First-principles data

stibnite (antimony trisulfide), geometry optimized at the r²SCAN+rVV10 level by G0W0@r²SCAN -> computed smallest direct gap 2.05 eV; vs measured: smallest direct gap = 1.72 eV (single crystal, optical absorption)
CsCl-type thallium bromide by MS2 -> bulk modulus B 25 GPa; vs measured: bulk modulus = 21.6 GPa